First-principles data

Task: estimate the PBE+D3(BJ) result for WSeTe [R3m].
Answer: mass per unit volume 9.843 g/cc, nearest-neighbor distance averaged over all atoms 2.603 angstrom, lattice constant a 3.393 angstrom, c-axis lattice parameter 19.82 angstrom and average of the 6 shortest interatomic distances from the W site 2.631 angstrom

Q: What does DFT (r2SCAN) give for SnCa₆SiN₂ [Fm3̄m]?
A: The mass per unit volume is 3.049 g/cc, the nearest-neighbor distance averaged over all atoms is 2.618 angstrom, the lattice constant a is 9.671 angstrom and the average of the 12 shortest interatomic distances from the Sn site is 3.419 angstrom.